Calculated properties

[DFT (PBEsol)] Au1 Cu4 Hf1 (space group #216), niobium-on-hafnium substitution (Nb_Hf), sublattice concentration 1/4: density of states within about 0.4 eV of the Fermi level = 0.443 states/eV per atom
[DFT-LDA] B2 FeSi, silver-on-iron substitution (Ag_Fe), x_Ag = 12.5% (remark: doubtful): density of states within about 0.4 eV of the Fermi level = 0.714 states/eV per atom
[vdW-DF-cx] Al5 Au1 Ir1 La1 (space group #44), neutral vacancy on the gold sublattice (V_Au), supercell size: 32 atoms: density of states within about 0.4 eV of the Fermi level = 0.377 states/eV per atom
[HSE06+D3(BJ)] S3 Sn2 Te1 (space group #6), bismuth-on-tin substitution (Bi_Sn) (site 2 of 4), sublattice concentration 1/8: density of states within about 0.4 eV of the Fermi level = 0.163 states/eV per atom
[MS2] Cu4 Ga2 Y1 (space group #139): density of states within about 0.4 eV of the Fermi level = 0.323 states/eV per atom
[HSE06 hybrid DFT] Ca3LaZn8 (space group P3), neutral Ca vacancy (next to 1 Ca, 3 La and 12 Zn), 36-atom cell: density of states within about 0.4 eV of the Fermi level = 0.402 states/eV per atom
[HISS] Co2 Ge2 Y1 (space group #67): density of states within about 0.4 eV of the Fermi level = 0.408 states/eV per atom
[r2SCAN meta-GGA] Ti2Ir2Sn (space group P4/mbm): density of states within about 0.4 eV of the Fermi level = 0.385 states/eV per atom
[DFT (PBEsol)] Ca6 F1 O5 (space group #12), sulfur-on-oxygen substitution (S_O) (site 3 of 3), sublattice concentration 1/15: density of states within about 0.4 eV of the Fermi level = 0.198 states/eV per atom
[DFT-LDA] C1 Co2 (space group #58): density of states within about 0.4 eV of the Fermi level = 1.028 states/eV per atom
[HSE06 hybrid DFT] MgAu5Bi (space group P4/mmm), Li substituting for Au (12-fold site), 1 in 20: density of states within about 0.4 eV of the Fermi level = 0.303 states/eV per atom
[N12] HfNb3CN2 (space group C2), V substituting for Nb (site 3 of 3), 1 in 15: density of states within about 0.4 eV of the Fermi level = 0.433 states/eV per atom
[r2SCAN meta-GGA] Re4 Si2 Y1 (space group #136), gallium-on-silicon substitution (Ga_Si), sublattice concentration 1/8: density of states within about 0.4 eV of the Fermi level = 0.435 states/eV per atom
[DFT (PBEsol)] 4H hexagonal Ag, substitutional antimony impurity (Sb_Ag) (site 1 of 2), sublattice concentration 1/36: density of states within about 0.4 eV of the Fermi level = 0.283 states/eV per atom
[r2SCAN+SOC] Ga5 Rh3 (space group #2), cadmium-on-gallium substitution (Cd_Ga) (site 3 of 5), sublattice concentration 1/20: density of states within about 0.4 eV of the Fermi level = 0.249 states/eV per atom
[HSE06 hybrid DFT] MoP (space group P3m1), Ca substituting for Mo, 1 in 18: density of states within about 0.4 eV of the Fermi level = 0.326 states/eV per atom
[BLYP] Al2 Co1 Cu1 Ni1 (space group #156), lithium-on-copper substitution (Li_Cu), sublattice concentration 1/6: density of states within about 0.4 eV of the Fermi level = 0.577 states/eV per atom
[r2SCAN meta-GGA] Co1 Fe2 Ga1 (space group #123): density of states within about 0.4 eV of the Fermi level = 0.513 states/eV per atom, spin polarisation near the Fermi level = -30.89 %, largest spin moment on one atom = 2.781 μB
[rSCAN] Au1 In3 (space group #225): density of states within about 0.4 eV of the Fermi level = 0.406 states/eV per atom
[DFT (PBEsol)] Ge4 Mg7 Pb1 (space group #8), dopants on mutually distant sites: density of states within about 0.4 eV of the Fermi level = 0.282 states/eV per atom
[MS1] Zr6CuSb2 (space group P-62m): density of states within about 0.4 eV of the Fermi level = 0.815 states/eV per atom
[optB88-vdW] Ge3 La4 (space group #220), neutral hydrogen in an interstitial position (H_i), supercell size: 28 atoms (remark: doubtful): density of states within about 0.4 eV of the Fermi level = 0.628 states/eV per atom
[DFT (PBEsol)] Ba1 Cu1 N1 (space group #131), silver-on-copper substitution (Ag_Cu), sublattice concentration 1/8: density of states within about 0.4 eV of the Fermi level = 0.298 states/eV per atom
[DFT (PBEsol)] L10 NiFe, palladium-on-iron substitution (Pd_Fe), x_Pd = 12.5%: density of states within about 0.4 eV of the Fermi level = 0.847 states/eV per atom, spin polarisation near the Fermi level = -40.75 %, net spin moment of the cell = 23.9 μB, largest spin moment on one atom = 2.689 μB